Calculated properties

When an O atom (neighbours Zn at 1.93 Å (which has 5 O), In at 2.09 Å (5 O), In at 2.12 Å (4 O), Zn at 2.36 Å (4 O); 4.39 Å from the defect) at an O vacancy holding one H (charge 0; as H on metal; the missing O was bonded to 3 In; nearest metals In at 2.0 Å, In at 2.2 Å, In at 2.3 Å, Zn at 3.1 Å and In at 3.1 Å) in glassy InGaZnO4 is calculated with DFT-r2SCAN (remark: not checked against measurements; a learned potential made the glass; the structure isn't a minimum in HSE06; it may ionize in a larger cell; this form is never the stable one in HSE06), the A_iso(¹⁷O) is -56.2 MHz, the oxygen-17 principal hyperfine parameter A of smallest magnitude is -46.4 MHz, the intermediate-magnitude principal value of the ¹⁷O hyperfine tensor is -46.8 MHz and the largest-magnitude principal component of the oxygen-17 hyperfine interaction is -75.3 MHz.